Computed values

Compound  System  Method  Remark  Result
O vacancy with added H and Cl near the interface of SiO2 on Si(001) (model 2)  located in Si, interface 1 at a distance of 0.8 Å  HISS  one site in one model; a metastable level in HSE06; the same calculation in HSE06 missed its lab check  (+2/+1) charge transition level above the Si VBM 0.32 eV
interstitial hydrogen near the interface between HfSiO4 and Si(001)  interface 2 (lower (001) face of Si, against HfSiO4), 7.9 Å into the Si, coordinated by 2 Si in charge state +1 and by 1 Si in charge state -1  HSE06  one site in one model; this method missed its lab check  (+1/-1) charge transition level above the Si VBM 0.78 eV; E_CBM(Si) − ε(+1/-1) 0.35 eV; trap energy ET − EV for the +1/-1 transition, with respect to the a-HfSiO4 valence band 4.03 eV; EC − Et (+1/-1, a-HfSiO4) 1.87 eV